Q: What does PET-OMAD-S+D3(BJ) (machine-learned potential) give for monoclinic HfPtS₂Se₂ [Pm, No. 6] (+2.25% [010]/[100] shear strain) (remark: without LO-TO splitting)?
A: The highest Γ-point phonon frequency is 337 1/cm.

Q: What does MACE-MPA-0 (machine-learned potential) give for cubic erbium monoarsenide [Fm-3m, No. 225] (remark: without LO-TO splitting)?
A: The highest Γ-point phonon frequency is 154 1/cm.